In<sub>2</sub>Ga<sub>3</sub>P<sub>2</sub>As<sub>3</sub> [Imm2], uniaxially strained by -4.5% along [001] by DFT (PBEsol) => mean electron mass 0.04 m_e